First-principles data

DFT-r2SCAN predicts that an O atom (neighbours Ga at 1.91 Å (which has 4 O), Ga at 1.92 Å (5 O), Ga at 2.02 Å (5 O), Zn at 2.04 Å (3 O); 2.34 Å from the defect) at an O vacancy holding two H (charge 0; as two H on metals; the missing O was bonded to 1 In, 1 Ga and 2 Zn; nearest metals Zn at 1.9 Å, Zn at 2.0 Å, In at 2.2 Å, Ga at 2.3 Å and Ga at 3.6 Å) in amorphous InGaZnO_x (In/Ga/Zn molar ratio 1/4/1) (remark: such values missed their lab check; a learned potential made the glass; includes a lasting rearrangement of the glass) has a ¹⁷O quadrupolar coupling constant C_Q of 1.15 MHz and an EFG asymmetry parameter η of 0.41.
PBE0-D3(BJ)//ωB97X-D3(BJ) gives the gas-phase dissociative ionization e⁻ + WCl5(NEt2) → WCl5 + NEt2⁺ (rearranged) + 2 e⁻ (remark: not checked against measurements) a thermochemical reaction threshold ΔE(0 K) of 7.25 eV.
r2SCAN+rVV10 predicts that the reaction H(g) + CH3* → CH2* + H2(g) (abstraction by a radical) at a surface C atom on otherwise hydrogen-terminated diamond(110) (a neighbouring C bears H, 1.07 nm² cell) has a transition-state interatomic distance of the H–H bond made in the reaction of 0.98 angstrom, a TS bond length of the C–H bond that is cleaved of 1.31 angstrom and a lower-bound estimate of the transition structure's imaginary frequency of 1125 cm-1.
LC-ωPBE-D3(BJ)/SMD//B3LYP-D4 predicts that Hf–O bond cleavage in Hf(OH)3-OHf(OH)3 (a cluster model of HfO2) by HF2⁻ in aqueous solution (4 further explicit waters, etchant at 1 mol/L, a path on which the metal first binds the new group) (remark: this method missed its lab check; includes the metal's uptake of water; the metal may hold too few waters; forms with a further bridge, which can be much lower, were left out) has a Gibbs free energy of association of the separated reactants into the reactant complex at 25 °C of -118.8 kJ/mol, a free energy of the Hf–F bond-forming transition state TS1 relative to the isolated reactants at 25 °C of -76.1 kJ/mol, a ΔG(INT1) at 25 °C relative to separated reactants (scissile bond intact, incoming non-water ligand coordinated to the metal) of -150.1 kJ/mol, a Gibbs energy at 25 °C of the second transition state, where the hafnium–fluorine bond forms, referenced to infinitely separated reactants of -110.0 kJ/mol, a ΔG(separated reactants → Int2) at 25 °C, with the bond still intact and a new ligand other than water on the metal of -181.8 kJ/mol and a ΔG(TS3, Hf–O cleavage) vs. separated reactants at 25 °C of -123.6 kJ/mol.
DD-PBE0 on HSE06 geometries gives Ca on Hf's site next to interstitial H in monoclinic HfO2 in P21/c (charge 0, spin 1/2, about C1 symmetry, nucleus: O with 2 Hf at 2.07 to 2.12 Å, 1 O at 2.31 Å and 1 Ca at 2.48 Å, with the most spin) (remark: this charge is never the stable one) a ¹⁷O isotropic hyperfine coupling constant of -51.8 MHz, a ¹⁷O dipolar hyperfine coupling T (A∥ = a_iso + 2T) of -96.5 MHz, an e²qQ/h for ¹⁷O of -10.9 MHz and a Voronoi spin population of the atom of 0.624 electrons.
DD-r2SCAN predicts that the nickel interstitial adjacent to aluminum on a lattice site in diamond cubic elemental silicon in Fd-3m, No. 227 (net spin 1 μB at charge 0 and 0 μB at charge -1) (remark: such values missed their lab check) has a structural relaxation energy of the q = 0 state from the atomic positions of the q = -1 state of 0.11 eV, a dimensionless Huang–Rhys coupling constant S for the defect relaxing in charge state 0 from its charge -1 geometry of 9.3, a 1D effective phonon energy ħΩ, charge 0, 0/-1 CCD of 12 meV, a structural relaxation energy of the q = -1 state from the atomic positions of the q = 0 state of 0.10 eV, a dimensionless Huang–Rhys coupling constant S for the defect relaxing in charge state -1 from its charge 0 geometry of 8.9 and a 1D effective phonon energy ħΩ, charge -1, 0/-1 CCD of 12 meV.
r2SCAN on r2SCAN+rVV10 geometries gives the reaction Si-H + NH3 → Si-NH2 + H2 of one molecule with one Si-H bond in silicon (amorphous, hydrogenated, 10 at.% H, cell formula H12Si108) (at one 1.5 Å bond picked as typical, with the attacked Si bonded to H at 1.50, Si at 2.35, Si at 2.36 and Si at 2.36 Å, and the leaving H to 1 Si) (remark: the same calculation in r2SCAN+rVV10 missed its lab check on reaction energies; a learned potential made the glass; some cells of the glass have a lower form) an E(reacted glass) + E(gas-phase by-product) − E(pristine glass) − E(gas-phase reactant) of 0.16 eV.
HISS predicts that a regular Si-O bond in the interfacial region of orthorhombic Hf0.5Zr0.5O2(100) on amorphous SiO2 (0.6 Å into the amorphous SiO2 from interface 1, total charge 0, reaction: among the atoms of Si-O + NH3, a step that breaks Hf-O, Hf-O and N-H and forms Hf-O and O-H) (remark: one path at one site in one model; a more direct path may be much lower; not checked against measurements) has an ETS relative to neutral site + NH3(g) of 1.30 eV.
binary-encounter-Bethe (BEB) theory on G0W0 levels//ωB97X-D3(BJ) gives gaseous Mo(NMe2)4 (name: tetrakis(dimethylamido)molybdenum) (remark: not checked against measurements) a total EI cross section (8 eV) of 1.06 Å², a total EI cross section (10 eV) of 2.93 Å², a total EI cross section (12 eV) of 5.06 Å², a total EI cross section (15 eV) of 9.49 Å², a total EI cross section (20 eV) of 19.0 Å² and a total EI cross section (30 eV) of 32.1 Å².
DFT-PBEsol predicts that the band of the rock of NH2 bonded to Si (one mode per cell) at the reacting site before the step N-HfCl3* + N2H4 → N-HfCl2(NHNH2)* + HCl (earlier: HfCl4 binds at N-H and loses Cl as HCl) on β-Si3N4(0001) surface terminated with 6.0 NH2 and 6.0 NH per nm² (1.5 nm² cell) (remark: not checked against measurements; less sure, as it couples to atoms that were held; rough, from few k-points) has an infrared band strength per cell, summed over the two in-plane axes of 330 km/mol.
r2SCAN+rVV10 gives the reaction O-H* + Zr(NMe2)4 → O-Zr(NMe2)3* + HNMe2 (first ligand exchange) on a-SiO2 at a surface coverage of 4.1 OH/nm² (1.45 nm² cell) (remark: one patch of a glass that a learned potential made) a ZPE contribution to the adsorption energy of the intact reactant of 0.01 eV.
DFT-r2SCAN predicts that an O atom (bonded to 4 In; 2.80 Å from the defect) at interstitial H (charge -1; as a hydroxyl; nearest metals Ga at 2.5 Å, In at 2.6 Å, In at 2.7 Å, Ga at 2.8 Å and In at 3.5 Å) in amorphous In-Ga mixed oxide with a molar In-to-Ga ratio of 2:1 (remark: not checked against measurements; a learned potential made the glass; it may ionize in a larger cell; metals trap two of the electrons, and in HSE06 such forms are almost never as stable as charge +1; without the cell's charged background, about 0.2 eV higher per unit of positive charge; with the core hole its sign may differ) has an initial-state O 1s core-level shift (CLS) from the mean O binding energy in the defect-free film of -0.19 eV and an O 1s BE shift (initial state only, same atom, defective minus pristine) of 0.18 eV.